Calculated properties

1. monoclinic HfO2, Li incorporated on the Hf sublattice (Li(Hf)), charge -2, spin 1/2, about C1 symmetry, nucleus: Hf with 7 O at 2.04 to 2.22 Å, 2.21 Å from the atom with the most spin: PBEsol on HSE06 geometries (remark: this charge is never the stable one; the isotropic part lacks core polarization) Hf-177 isotropic HFCC -15.1 MHz, ¹⁷⁷Hf dipolar HFC A_dip (A∥ = A_iso + 2A_dip) -0.48 MHz